DFT (r2SCAN) run on amorphous In-Ga-Zn-O (In:Ga:Zn = 5:1:6), O atom (bonded to 1 Ga and 3 Zn; 3.87 Å from the defect) at an O vacancy (charge +2; the missing O was bonded to 1 In, 1 Ga and 2 Zn; nearest metals Zn at 2.0 Å, Ga at 2.1 Å, In at 2.3 Å, Zn at 2.8 Å and Zn at 3.0 Å) (remark: such values missed their lab check; a learned potential made the glass) finished: ¹⁷O quadrupole coupling C_Q (eQV_zz/h) = 4.05 MHz, η_Q = 0.53
DFT (r2SCAN) run on InGaZnO4 in a low-density amorphous state at 5.24 g/cm³, Zn atom (bonded to 4 O; 2.91 Å from the defect) at interstitial H (charge -1; as H on metal; nearest metals Zn at 1.7 Å, Zn at 1.8 Å, Zn at 2.9 Å, In at 3.0 Å and Ga at 3.6 Å) (remark: not checked against measurements; a learned potential made the glass; usually not the lowest form at this charge; includes a lasting rearrangement of the glass; without the cell's charged background, about 0.2 eV higher per unit of positive charge; with the core hole its sign may differ) finished: initial-state Zn 1s core-level binding energy shift relative to the Zn average in the defect-free film = -0.24 eV, initial-state contribution to the Zn 1s binding energy shift, referenced to the same atom with no defect present = -0.09 eV
TASK on r2SCAN geometries run on InN (P63mc), I1 stacking fault on (0001), under 2% tensile biaxial strain in the plane, repeated every 48 Å (remark: not checked against measurements) finished: calculated BGN = 0.029 eV, valence-band offset relative to the perfect crystal (positive when the edge is higher) = 0.007 eV, CBM shift relative to the perfect crystal = -0.023 eV
LAK on r2SCAN geometries run on amorphous ternary oxide containing gallium and zinc in a mole ratio of 1 to 2, Ga atom (bonded to 4 O at 1.82 to 1.88 Å) (the lower in coupling of 2 such), non-defective cell, melt-quench realization 2 (remark: such values missed their lab check; a learned potential made the glass) finished: ⁷¹Ga quadrupole coupling C_Q (eQV_zz/h) = 7.6 MHz
r2SCAN+rVV10 run on adsorbed Cl2 on amorphous HfO2 at an OH coverage of 6.7 groups per nm², 0.84 intact molecules per nm² (remark: not checked against measurements; one small patch, and a learned potential made the glass) finished: adsorbate binding energy E_b (more negative = stronger binding) = -0.68 eV
transition-state theory on r2SCAN+rVV10 run on bare (110) face of tungsten, reaction Hf(NEtMe)4 → C12H31HfN4* + H* (by C-H scission; Hf(NEtMe)4 = tetrakis(ethylmethylamido)hafnium) at a full inhibitor layer of acetic acid (bound by AcOH → C2H3O2* + ½ H2; 7.4 per nm²), less one molecule per cell,, supercell area 1.48 nm², p_gas = 10 Pa (remark: not checked against measurements; an unconfirmed saddle; with estimated vibrations) finished: Arrhenius activation energy of the reaction from the adsorbed state at 250 °C = 1.63 eV, log10 of the attempt frequency for reaction from the adsorbed state in s⁻¹ at 250 °C = 9.4, log k (base 10, k in s⁻¹) for the surface reaction from the adsorbed state at 250 °C = -6.3, base-10 logarithm of the reverse rate coefficient in s⁻¹ at 250 °C = 8.4, log10 of the reactive sticking coefficient at 250 °C = -22.1
RPBE run on Mo self-diffusion along the Σ13 (431)[-111] symmetric tilt grain boundary in bcc Mo (remark: the same calculation in r2SCAN missed its lab check) finished: E_f(V_Mo) = 1.64 eV, E^f_SIA (Mo) = 2.07 eV
ωB97M-V//PBE0-D3(BJ) run on gas-phase reaction Ru(allyl)2(cod) + NH3 → Ru(allyl)(NH2)(cod) + propene, cod: 1,5-cyclooctadiene (remark: not checked against measurements; the barrier from the reactants' complex may be much higher) finished: one-step activation enthalpy at 298 K relative to the separated reactants = 154.0 kJ mol⁻¹, ΔG^‡ at 298 K, 1 bar for one step, referenced to isolated reactants = 194 kJ mol⁻¹, ΔG^‡ at 500 K, 1 bar for one step, referenced to isolated reactants = 223 kJ mol⁻¹, ΔG^‡ at 700 K, 1 bar for one step, referenced to isolated reactants = 251 kJ mol⁻¹
hybrid DFT (HSE06) run on H-decorated O vacancy near the interface of amorphous HfO2 on amorphous In2O3, 6.5 Å into the a-In2O3 from interface 1 (remark: one site in one model; a lower structure may be missing; the passivant doesn't stay bonded at the defect; a nearby site is lower; a lower state of another sort isn't counted; its depth differs with its charge; not checked against measurements) finished: reaction energy of passivation with H2 as the atomic reservoir, E_F at midgap of amorphous In2O3 (negative if exothermic) = -2.55 eV
DFT (r2SCAN) run on diamond cubic Si (Fd-3m), Au_Si–C_Si, charge 0, Cs but nearly C3v symmetry, local vibrational mode: the 2nd highest of 2 finished: harmonic wavenumber ν̃ = 657 cm-1, ω_harm (64-site cell, 1 k-point) = 622 cm-1, harmonic vibrational wavenumber after ¹²C → ¹³C isotopic substitution of the defect's C = 637 cm-1
DFT (PBEsol) run on tetragonal Al3Hf (I4/mmm), off-center Cl on the Hf site, TiAl3 prototype, Pearson symbol tI8 (remark: not checked against measurements) finished: ΔE_f relative to the most stable Cl site (Al-rich limit set by E_f = 0 for a native defect) = 0.00 eV, ΔE_f relative to the most stable Cl site (Hf-rich limit set by E_f = 0 for a native defect) = 2.49 eV, relative formation energy of Cl (most stable site = 0) at chemical potentials midway between the two limits = 1.02 eV
RPBE//rev-vdW-DF2 run on an adlayer of atomic C on Si-terminated tetragonal MoSi2(112), 1.24 nm² cell (remark: not checked against measurements; the surface itself rearranges; at best metastable in rev-vdW-DF2) finished: integral formation energy per adsorbate at 8.1 nm⁻², CH4(g)/H2(g) references = 2.71 eV